DFT results

crystal; space group; method; remark; formation enthalpy [eV atom⁻¹]
ZrNiSi4; R-3m; SCAN+rVV10; -; -0.41
BeCdSSe; Pmc21; DFT-PBEsol; -; -0.75
BaTiN2; P4/nmm; DFT (r2SCAN); -; -1.53
ordered ZnTe0.5Se0.5; Cm; AM05; doubtful: it includes the strain energy of another functional's geometry; -0.39
HgSnAsSb; R3m; PET-OMat-S (machine-learned potential); -; 0.04
Nb2WVC4; P3m1; DFT (r2SCAN); -; -0.20
LiZrIn6; P4/mmm; PET-MAD-S 1.6 (machine-learned potential); -; -0.28
Cs2KRuH6; Fm-3m; hybrid DFT (HSE06); doubtful: the run may have ended in a false, metastable or unconverged electronic or spin state; -0.14